Formula	Symmetry	Functional	Hole mass (in the ab plane) [m_e]	Hole mass (along c) [m_e]
Sr3(BO3)P	P63/mmc	r2SCAN	12	0.41